First-principles data

Formula; Case; Functional; Shortest adsorbate-to-substrate Si–Co bond distance [Å]; Shortest adsorbate-to-substrate H–Co bond distance [Å]; max. Si-H bond length (adsorbate) [Å]
SiH₄ coadsorbed with a pre-existing acetylacetonate adlayer (2.6 acac per nm²) on a Co/Si-terminated CoSi(100) slab; 1.56 nm² cell, acac: acetylacetonate; rev-vdW-DF2; 2.34; 1.51; 1.83